When BiSn3InCu3 (Pmm2) (on the lattice of Au3InSn3Bi) is calculated with PBEsol (remark: doubtful: a control may not isolate what it is meant to, or may not be quite as described), the density of states within about 0.2 eV of the Fermi level is 0.537 states/eV per atom. When CdLi2SiSe3Te (Cm) is calculated with HSE06, the volume is 25 Å³ per atom. We ran GAM on CH6BF4N3 (R3m) (at 4 GPa) and found that its hole mass (harmonic mean over directions) is 2.990 m_e. We ran SevenNet-l3i5 (machine-learned potential) on CoCu5 (P2/m) and found that its bulk modulus is 181 GPa. When InPt6Co (P4/mmm) is calculated with BEEF-vdW (remark: not the ground state), the volume is 16 Å³ per atom. When Ta6Ti2Zr (C2/m) is calculated with PBEsol, the lowest optical phonon at the zone centre (negative if imaginary) is 57.71 cm⁻¹. When Al3PtIr2 (Cmmm) is calculated with PBEsol (remark: without LO-TO splitting), the highest zone-center phonon is 342 cm⁻¹. When In3MnSr (Pm-3m) (+2% uniaxial strain along [001]) is calculated with MACE-MPA-0+D3(BJ) (machine-learned potential), the volume is 27 Å³ per atom. We ran r2SCAN on Mo3V2Nb4 (P-3m1) (+2% biaxial strain in the (0001) plane) and found that its lattice constant a is 4.618 Å, its lattice constant c is 8.004 Å, its density is 8.553 g/cm³, its mean distance to the nearest neighbour is 2.624 Å, its shortest distance from Nb to its first shell of neighbours is 2.637 Å and its longest distance from Nb to its first shell of neighbours is 2.837 Å. We ran PET-MAD-S 1.6 (machine-learned potential) on AuAg9 (Pmmm) and found that its bulk modulus is 88 GPa. When In7N2PAs4 (Imm2) (at 4.5 GPa) is calculated with optPBE-vdW, the calculated band gap is 0.0 eV. We ran evGW0@r²SCAN on Al3Ga5Te3Se5 (P3m1) (at 0.5 GPa) and found that its calculated band gap is 1.4 eV.